Ca4LaMg4In (P4/m, No. 83) by r2SCAN meta-GGA => crystal density 2.77 g/cc, E_coh per atom 2.35 eV per atom, density of states at the Fermi level 0.707 per eV per atom